1. rhombohedral BiAs(0001) slab [R3]: the study of adsorption in BEEF-vdW (on RPBE's structures) BEEF-vdW ensemble standard deviation of the H₂O adsorption energy 0.15 eV